wurtzite GaP (P63mc), +1.5% biaxial strain in the (0001) plane, other dimensions held
functional: PET-OMat-S (machine-learned potential)
energy relative to the unstrained cell: 5.738 meV/atom
mean in-plane stress, positive in tension: 2.820 GPa